First-principles data

According to DFT-r2SCAN, Pt6PbSn in Fm-3m has a weighted surface energy γ̄ (Wulff shape) of 1.29 J/m2, a degree of flatness of the equilibrium particle shape of 1, an elongation of the equilibrium morphology of 1, an ECS sphericity of 0.95 and a formation energy of a 5 nm nanoparticle of -0.078 eV/atom.